DFT results

Q: What does ωB97M-V/C-PCM//B3LYP-D4 give for the aqueous cleavage of the Si-O bond of SiF3-OSi(OH)3 (a cluster model of SiO2) by water (helped by NH3) (3 further explicit waters, etchant at 1 mol/L, an alternative to the lowest path found, associative path) (remark: this method missed its lab check)?
A: The ΔG‡(25 °C, largest rise from reactants or any earlier minimum) is 73.2 kJ mol⁻¹.

Task: estimate the r²SCAN-D4/SMD//B3LYP-D4 result for the cleavage of the Si–O bond in Si(OH)₃-OH by aqueous HCl (3 further explicit waters, etchant at 1 mol/L, its parts already together, an alternative to the lowest path found, direct path with no adduct) (remark: this method missed its lab check).
Answer: ΔG‡(25 °C, largest rise from reactants or any earlier minimum) 80.6 kJ mol⁻¹

Task: estimate the ωB97M-V/C-PCM//B3LYP-D4 result for the aqueous cleavage of the Hf-O bond of Hf(OH)3-OZr(OH)3 (a cluster model of doped or mixed HfO2) by HF2⁻ (3 further explicit waters, etchant at 1 mol/L, an alternative to the lowest path found, a path on which the metal first binds the new group) (remark: this method missed its lab check; the metal has fewer neighbors than in many solids, so may react far more easily than its film; the metal may hold too few waters; ωB97M-V's barriers on metals are below measured ones; forms with a further bridge, which can be much lower, were left out).
Answer: ΔG‡(25 °C, largest rise from reactants or any earlier minimum) 71.7 kJ mol⁻¹

Task: estimate the ωB97M-V/C-PCM//B3LYP-D4 result for the aqueous cleavage of the Si-Br bond of SiH2(SiH3)-Br (a cluster model of silicon after a halogen's etch) by acid hydrolysis with H3O⁺ (3 further explicit waters, etchant at 1 mol/L, associative path) (remark: this method missed its lab check; rough, as its top isn't a saddle; probably too high, as the hydronium must stay beside the bond).
Answer: ΔG‡(25 °C, largest rise from reactants or any earlier minimum) 69.2 kJ mol⁻¹ and log10 k (Eyring, per bond, k in s⁻¹, 25 °C, 1 M etchant) 0.7

Q: What does PBE0-D3(BJ)/SMD//B3LYP-D4 give for the aqueous cleavage of the Ga-O bond of Ga(OH)2(H2O)-OSn(OH)3 (a cluster model of an oxide of In, Ga, Zn or Sn, such as IGZO or ITO) by HF (3 further explicit waters, etchant at 1 mol/L, a path on which the metal first binds the new group) (remark: this method missed its lab check; the metal has fewer neighbors than in many solids, so may react far more easily than its film; the metal may hold too few waters; ωB97M-V's barriers on metals are below measured ones; forms with a further bridge, which can be much lower, were left out)?
A: The ΔG‡(25 °C, largest rise from reactants or any earlier minimum) is 43.1 kJ mol⁻¹ and the log10 k (Eyring, per bond, k in s⁻¹, 25 °C, 1 M etchant) is 5.2.

Q: What does ωB97M-V/C-PCM//B3LYP-D4 give for Si-H bond oxidation by HO₂⁻ in water (Si cluster model SiH(SiH₃)₂-H) (3 further explicit waters, etchant at 1 mol/L, multistep oxidation) (remark: this method missed its lab check; probably too high, as this functional overestimates saddles with a long O-O bond)?
A: The ΔG‡(25 °C, largest rise from reactants or any earlier minimum) is 78.6 kJ mol⁻¹ and the log10 k (Eyring, per bond, k in s⁻¹, 25 °C, 1 M etchant) is -1.0.

Task: estimate the PBE0-D3(BJ)/SMD//B3LYP-D4 result for Zr-O bond breaking by F⁻(aq) in ZrO₂ modeled as a ZrF₃-OZr(OH)₃ cluster (3 further explicit waters, etchant at 1 mol/L, a path on which the metal first binds the new group) (remark: this method missed its lab check; the metal has fewer neighbors than in many solids, so may react far more easily than its film; the metal may hold too few waters; ωB97M-V's barriers on metals are below measured ones; forms with a further bridge, which can be much lower, were left out).
Answer: ΔG‡(25 °C, largest rise from reactants or any earlier minimum) 62.8 kJ mol⁻¹ and log10 k (Eyring, per bond, k in s⁻¹, 25 °C, 1 M etchant) 1.8

Task: estimate the ωB97M-V/C-PCM//B3LYP-D4 result for the aqueous cleavage of the In-O bond of In(OH)2(H2O)-OZn(OH)(H2O)2 (a cluster model of an oxide of In, Ga, Zn or Sn, such as IGZO or ITO) by H3PO4 (3 further explicit waters, etchant at 1 mol/L, a path on which the metal first binds the new group) (remark: this method missed its lab check; the metal has fewer neighbors than in many solids, so may react far more easily than its film; the metal may hold too few waters; ωB97M-V's barriers on metals are below measured ones; forms with a further bridge, which can be much lower, were left out).
Answer: ΔG‡(25 °C, largest rise from reactants or any earlier minimum) 39.0 kJ mol⁻¹ and log10 k (Eyring, per bond, k in s⁻¹, 25 °C, 1 M etchant) 6.0

Q: What does r²SCAN-D4/SMD//B3LYP-D4 give for aqueous Si-O scission with HF as the etching species (Si(OSiH₃)(OH)F-OSiH₃ cluster for SiO₂) (3 further explicit waters, etchant at 1 mol/L, associative path) (remark: this method missed its lab check)?
A: The ΔG‡(25 °C, largest rise from reactants or any earlier minimum) is 40.9 kJ mol⁻¹ and the log10 k (Eyring, per bond, k in s⁻¹, 25 °C, 1 M etchant) is 5.6.

Q: What does ωB97M-V/C-PCM//B3LYP-D4 give for the aqueous cleavage of the Ge-H bond of GeH(GeH3)2-H (a cluster model of germanium) by HO2⁻ (keeping its O-O bond) (3 further explicit waters, etchant at 1 mol/L, direct path with no adduct) (remark: this method missed its lab check; ωB97M-V's barriers for Ge and SiGe are far above those from measured etch rates)?
A: The ΔG‡(25 °C, largest rise from reactants or any earlier minimum) is 124.7 kJ mol⁻¹ and the log10 k (Eyring, per bond, k in s⁻¹, 25 °C, 1 M etchant) is -9.1.

Task: estimate the PBE0-D3(BJ)/SMD//B3LYP-D4 result for aqueous Si-O bond rupture in the Si(NHSiH₃)(OSiH₃)(OH)-OSiH₃ cluster model of Si oxynitride with HF and H₃O⁺ as co-reactants (3 further explicit waters, etchant at 1 mol/L, its parts already together, an alternative to the lowest path found, associative path) (remark: this method missed its lab check).
Answer: ΔG‡(25 °C, largest rise from reactants or any earlier minimum) 49.0 kJ mol⁻¹

Task: estimate the r²SCAN-D4/SMD//B3LYP-D4 result for the aqueous cleavage of the Si-O bond of Si(OH)2-O in the ring Si(OH)2O(SiH2O)4 (a cluster model of SiO2) by HF with H3O⁺ (3 further explicit waters, etchant at 1 mol/L, its parts already together, associative path) (remark: this method missed its lab check).
Answer: ΔG‡(25 °C, largest rise from reactants or any earlier minimum) 61.3 kJ mol⁻¹ and log10 of the Eyring rate constant per bond (s⁻¹) at 25 °C and 1 M preassociated etchant 2.1

Q: What does LC-ωPBE-D3(BJ)/SMD//B3LYP-D4 give for the aqueous cleavage of the B-O bond of [B(OH)F2-OSiH3]⁻ (a cluster model of borosilicate glass) by H3PO4 (3 further explicit waters, etchant at 1 mol/L, an alternative to the lowest path found, direct path with no adduct) (remark: this method missed its lab check)?
A: The ΔG‡(25 °C, largest rise from reactants or any earlier minimum) is 91.1 kJ mol⁻¹.

Q: What does LC-ωPBE-D3(BJ)/SMD//B3LYP-D4 give for the Si-N cleavage reaction in silicon nitride wet etching by aqueous OH⁻ (model cluster Si(NH₂)F₂-NHSiH₃) (3 further explicit waters, etchant at 1 mol/L, associative path) (remark: this method missed its lab check; ωB97M-V's Si-N barriers are far below those from measured etch rates)?
A: The ΔG‡(25 °C, largest rise from reactants or any earlier minimum) is 52.7 kJ mol⁻¹ and the log10 k (Eyring, per bond, k in s⁻¹, 25 °C, 1 M etchant) is 3.6.

Q: What does r²SCAN-D4/SMD//B3LYP-D4 give for attack by H₂O₂, with retention of its O–O bond, that ruptures the Ti–O bond of a Ti(OH)₂F-OTi(OH)₃ cluster representing TiO₂ in aqueous medium (3 further explicit waters, etchant at 1 mol/L, a path on which the metal first binds the new group) (remark: this method missed its lab check; the metal has fewer neighbors than in many solids, so may react far more easily than its film; the metal may hold too few waters; ωB97M-V's barriers on metals are below measured ones; forms with a further bridge, which can be much lower, were left out)?
A: The ΔG‡(25 °C, largest rise from reactants or any earlier minimum) is 40.6 kJ mol⁻¹ and the log10 k (Eyring, per bond, k in s⁻¹, 25 °C, 1 M etchant) is 5.7.

Task: estimate the ωB97M-V/C-PCM//B3LYP-D4 result for the breaking of the Ge-H bond by aqueous HF₂⁻ in germanium modeled as the cluster Ge(GeH₃)₃-H (3 further explicit waters, etchant at 1 mol/L, direct path with no adduct) (remark: this method missed its lab check; ωB97M-V's barriers for Ge and SiGe are far above those from measured etch rates).
Answer: ΔG‡(25 °C, largest rise from reactants or any earlier minimum) 141.4 kJ mol⁻¹ and log10 k (Eyring, per bond, k in s⁻¹, 25 °C, 1 M etchant) -12.0

Q: What does ωB97M-V/C-PCM//B3LYP-D4 give for the cleavage of the Si–Ge bond by aqueous OH⁻ in the Si(OH)₃-GeH₃ cluster model of SiGe (3 further explicit waters, etchant at 1 mol/L, associative path) (remark: this method missed its lab check; ωB97M-V's barriers for Ge and SiGe are far above those from measured etch rates)?
A: The ΔG‡(25 °C, largest rise from reactants or any earlier minimum) is 53.8 kJ mol⁻¹ and the log10 k (Eyring, per bond, k in s⁻¹, 25 °C, 1 M etchant) is 3.4.

Q: What does PBE0-D3(BJ)/SMD//B3LYP-D4 give for the aqueous cleavage of the Si-H bond of Si(OSiH3)3-H (a cluster model of silicon's native oxide) by water (helped by HF) (3 further explicit waters, etchant at 1 mol/L, associative path) (remark: this method missed its lab check)?
A: The ΔG‡(25 °C, largest rise from reactants or any earlier minimum) is 109.1 kJ mol⁻¹ and the log10 k (Eyring, per bond, k in s⁻¹, 25 °C, 1 M etchant) is -6.3.

Task: estimate the r²SCAN-D4/SMD//B3LYP-D4 result for the aqueous cleavage of the Si-Si bond of SiH-Si at a corner of a ten-atom cage cut from silicon and capped with H, as on a (111) face (a cluster model of silicon) by HF (3 further explicit waters, etchant at 1 mol/L, associative path) (remark: this method missed its lab check).
Answer: ΔG‡(25 °C, largest rise from reactants or any earlier minimum) 129.3 kJ mol⁻¹ and log10 k (Eyring, per bond, k in s⁻¹, 25 °C, 1 M etchant) -9.9

Task: estimate the r²SCAN-D4/SMD//B3LYP-D4 result for the cleavage of the Sn–O bond by aqueous OH⁻ in the Sn(OH)₃-OSn(OH)₃ cluster model of SnO₂ (4 further explicit waters, etchant at 1 mol/L, hydrolysis) (remark: this method missed its lab check; the metal has fewer neighbors than in many solids, so may react far more easily than its film; the metal may hold too few waters; ωB97M-V's barriers on metals are below measured ones; forms with a further bridge, which can be much lower, were left out).
Answer: ΔG‡(25 °C, largest rise from reactants or any earlier minimum) 40.5 kJ mol⁻¹ and log10 k (Eyring, per bond, k in s⁻¹, 25 °C, 1 M etchant) 5.7

Q: What does LC-ωPBE-D3(BJ)/SMD//B3LYP-D4 give for the Si–O bond-breaking reaction of water with Si(OH)₃-OSiH₃ (a cluster mimicking SiO₂) promoted by aqueous ethane-1,2-diamine (3 further explicit waters, etchant at 1 mol/L, associative path) (remark: this method missed its lab check)?
A: The ΔG‡(25 °C, largest rise from reactants or any earlier minimum) is 52.2 kJ mol⁻¹ and the log10 k (Eyring, per bond, k in s⁻¹, 25 °C, 1 M etchant) is 3.6.

Task: estimate the PBE0-D3(BJ)/SMD//B3LYP-D4 result for the aqueous oxidation of the Si-Si bond of SiH2(OH)-SiH2PH2 (a cluster model of phosphorus-doped silicon) by HO2⁻ (3 further explicit waters, etchant at 1 mol/L, multistep oxidation) (remark: this method missed its lab check).
Answer: ΔG‡(25 °C, largest rise from reactants or any earlier minimum) 40.6 kJ mol⁻¹ and log10 k (Eyring, per bond, k in s⁻¹, 25 °C, 1 M etchant) 5.7

Q: What does PBE0-D3(BJ)/SMD//B3LYP-D4 give for the aqueous cleavage of the Si-Cl bond of Si(OSiH3)3-Cl (a cluster model of SiO2 with leftover Cl) by water (helped by HF) (3 further explicit waters, etchant at 1 mol/L, associative path) (remark: this method missed its lab check)?
A: The ΔG‡(25 °C, largest rise from reactants or any earlier minimum) is 62.6 kJ mol⁻¹ and the log10 k (Eyring, per bond, k in s⁻¹, 25 °C, 1 M etchant) is 1.8.

Task: estimate the r²SCAN-D4/SMD//B3LYP-D4 result for the aqueous cleavage of the Si-O bond of SiH(OSiH3)2-OSiH3 (a cluster model of hydrogen silsesquioxane) by H3PO4 (3 further explicit waters, etchant at 1 mol/L, associative path) (remark: this method missed its lab check).
Answer: ΔG‡(25 °C, largest rise from reactants or any earlier minimum) 70.5 kJ mol⁻¹ and log10 k (Eyring, per bond, k in s⁻¹, 25 °C, 1 M etchant) 0.4